DFT results

When BiMnAg (P4/nmm) is calculated with HSE06 (remark: doubtful: it includes the strain energy of another functional's geometry), the formation energy is 0.17 eV/atom.